| Compound | System | Method | Remark | Result |
|---|---|---|---|---|
| α-cristobalite SiO2(101) with single silanols (one OH per surface Si) at 4.9 per nm² | reaction O-H* + Sb(NMe2)3 → O-Sb(NMe2)2* + HNMe2 (first ligand exchange), cell cross-section 1.63 nm² parallel to the surface | transition-state theory on ωB97M-V//r2SCAN+rVV10 with a CCSD(T) cluster correction | r2SCAN+rVV10 missed its lab check on barriers; a barrierless path may exist | log10 of the surface reaction rate constant in s⁻¹, starting from the adsorbed state, at 100 °C 10.4; log10 of the surface reaction rate constant in s⁻¹, starting from the adsorbed state, at 200 °C 10.8; log10 of the surface reaction rate constant in s⁻¹, starting from the adsorbed state, at 300 °C 11.0; log10 of the surface reaction rate constant in s⁻¹, starting from the adsorbed state, at 400 °C 11.1 |
| β-Si3N4 (0001) slab, Si-H coverage 6.0 nm⁻² and NH coverage 6.0 nm⁻² | etch step (*N)2(*NH)SiH + HF(g) + HF(g) → (*N)2(*NH)SiF + HF(g) + H2(g) (HF replacing H, with a second HF as the proton's relay), computational cell spanning 1.50 nm² in the surface plane | transition-state theory on HSE06-D3(BJ)//r2SCAN+rVV10 | r2SCAN+rVV10 missed its lab check on barriers | log10 k (k in s⁻¹, reaction from the adsorbed state, 25 °C) -16.8; log10 k (k in s⁻¹, reaction from the adsorbed state, 250 °C) -4.5; log10 k (k in s⁻¹, reaction from the adsorbed state, 600 °C) 2.1 |